Q: What does r²SCAN give for rhombohedral CoNi2Cu4 (R-3m, rhombohedral) (remark: the magnetic order is undecided)?
A: The net moment is 0.47 μB per atom.

Task: estimate the r²SCAN+rVV10 result for monoclinic ordered RbTe0.5Se1.5 (P2_1/c, monoclinic).
Answer: energy of formation -0.83 eV per atom

Q: What does HSE give for NbS2Cl2 (C2/m)?
A: The calculated band gap is 2.43 eV.
As measured, it has a band gap of 1.89 eV (single crystal, 298 K, indirect, optical absorption).

Q: What does r²SCAN give for rhombohedral HgZr(BO3)2 (R-3, rhombohedral)?
A: The volume is 11.3 Å³ per atom.

Task: estimate the r²SCAN result for ThHf5N8 (P4332).
Answer: energy of formation -1.77 eV per atom

Task: estimate the G₀W₀@r²SCAN result for scheelite-type HfSiO4 (I41/a).
Answer: least direct gap by G0W0 from r2SCAN 7.71 eV and excess of the least direct gap over the band gap by G0W0 from r2SCAN 0.16 eV

Q: What does r²SCAN+rVV10 give for trigonal GeSi11C12 (P31m, trigonal)?
A: The shear modulus is 197 GPa and the Young's modulus is 459 GPa.

Task: estimate the r²SCAN+U result for O3-type potassium chromite.
Answer: bulk modulus 129 GPa